ZrHf2S2Se4, 2D slab
functional: PBEsol
calculated lowest direct bandgap: 1.351 eV